Br⁻ + YBr2⁺ ion-pair channel of gas-phase YBr3 under electron impact by r2SCAN-D4//ωB97X-D3(BJ) (remark: not checked against measurements) -> thermodynamic threshold (T = 0 K) 7.85 eV
gas-phase ion-pair formation e⁻ + AsPhCl2 → AsCl2⁻ + Ph⁺ + e⁻ by ωB97M-V//ωB97X-D3(BJ) (remark: not checked against measurements; a ground state's spin is unsure) -> thermodynamic threshold (T = 0 K) 9.41 eV
gas-phase DEA channel GeCl3(NC4H8) + e⁻ → GeCl3⁻ + NC4H8, ligand: pyrrolidino by PBE0-D3(BJ)//ωB97X-D3(BJ) (remark: not checked against measurements) -> thermodynamic threshold (T = 0 K) -0.86 eV
dissociative ionization of gas-phase RhF2(NH2) by electron impact to give RhF(NH2)⁺ + F + 2e⁻ by CCSD(T)//ωB97X-D3(BJ) (remark: not checked against measurements; a ground state's spin is unsure) -> thermodynamic threshold (T = 0 K) 12.60 eV